DFT results

DFT-LDA gives neutral Sr on the In site (SrIn) in SrInBi$_2$ (space group P4/mmm, #123) (32-atom cell, chemical potentials of the pure elements) (remark: doubtful: it includes the strain energy of another functional's geometry) an energy of formation of -1.37 eV. HSE06 hybrid DFT gives an As substitutional on N (AsN) in Ba$_3$ZnN$_2$O (space group P4/mmm, #123) (site fraction 1/8) a calculated largest E$_g$ near the Fermi energy of 1.653 eV and a calculated gap between the highest occupied and lowest unoccupied levels of 1.653 eV.